DFT results

1. 2H-SnS2 [P-3m1], under uniaxial strain of +2% in the [1-100] direction: PBEsol+D3 energy relative to the unstrained structure 3.132 meV atom⁻¹, uniaxial tensile stress (negative in compression) 2.301 GPa
2. trigonal Ti3GeO8 [P3m1], (11-20) plane strained biaxially by +2%, remaining dimensions unchanged: MACE-MPA-0 (machine-learned potential) energy relative to the unstrained structure 10.02 meV atom⁻¹, average in-plane normal stress (+ tensile, − compressive) 3.242 GPa